Computed values

Task: estimate the r2SCAN+rVV10 result for Cs3SeS4 (space group P-1).
Answer: theoretical smallest direct gap 1.50 eV

Task: estimate the r2SCAN+U+rVV10 result for the Cu₂LaO₄ (010) surface (space group C2/c, no. 15).
Answer: γ_surf 1.4 J/m^2

Task: estimate the r2SCAN result for orthorhombic GeNi.
Answer: magnetic moment 0.0 μB per atom

Task: estimate the r2SCAN result for NiPd₂Zr (space group P6₃/mmc, no. 194).
Answer: modulus of rigidity 84 GPa and Young's modulus (Y) 220 GPa

Q: What does r2SCAN give for C14 MoBe2 (space group P63/mmc)?
A: The majority-minus-minority spin polarisation of the current is 0.00 %, the ħω_p (minimum over directions) is 3.33 eV, the maximum directional plasma frequency ωp,max is 4.47 eV, the ρλ product is 15.5 10⁻¹⁶ Ω m², the ρ0λ along the optimal transport axis is 11.4 10⁻¹⁶ Ω m² and the worst-axis ρλ product is 19.0 10⁻¹⁶ Ω m².

Task: estimate the r2SCAN result for PRu (space group P1̄, no. 2).
Answer: K0 219 GPa

Experimentally, Hf0.5Ti0.5O2 (Pbcn) has a density of 7.21 g/cm³.
Task: estimate the r2SCAN result for ordered Hf₀.₅Ti₀.₅O₂ (space group Cmmm, no. 65).
Answer: calculated density 7.01 g/cm^3 and E_coh per atom 7.24 eV/atom

Task: estimate the vdW-DF-cx result for I₉Rb₃Rh₂ (space group P6₃/mmc, no. 194).
Answer: cell volume per atom 37 Å³ per atom

Task: estimate the the study of adsorption in HSE06 (starting from r2SCAN's structures) result for the B₁₂In₃NiTi₈ (0001) surface (space group P3̄, no. 147).
Answer: H adsorption energy (HSE06) -0.71 eV, HSE06 adsorption energy of CO -1.39 eV and HSE06 adsorption energy of H relative to that of CO 0.68 eV

Q: What does r2SCAN+rVV10 give for a neutral vacancy on the Te sublattice in ordered Mg₀.₄Cd₀.₆Te₀.₂Se₀.₈ (space group I4̄m2, no. 119)?
A: The M_tot(with vacancy) − M_tot(pristine) is 0.00 μ_B.

Task: estimate the r2SCAN result for the OSb₃Zr₅ (112̄2) surface (space group P6₃/mcm, no. 193).
Answer: work function 3.7 eV

Q: What does r2SCAN give for NiAs-type BiPt (space group P6₃/mmc, no. 194)?
A: The calculated density is 14.58 g/cm^3, the decomposition energy (negative if stable) is -54 meV/atom, the E_coh per atom is 4.26 eV/atom and the D(EF) is 0.44 per eV per atom.

Task: estimate the r2SCAN result for the AuNa₃O₂ (121) surface (space group Ibam, no. 72).
Answer: γ_surf 0.6 J/m^2

Q: What does r2SCAN give for Ba₃ClF₁₂ISr₄ (space group P6̄, no. 174)?
A: The formation energy from the elements is -3.9 eV/atom.

Task: estimate the r2SCAN result for Er₃Ir₇Si₇Sr (space group P4/nmm, no. 129) (remark: 4f moments left out).
Answer: magnetic moment 0.0 μB per atom

Task: estimate the r2SCAN result for AcGd₆O₁₄Sc₇ (space group R3̄, no. 148).
Answer: cell volume per atom 18 Å³ per atom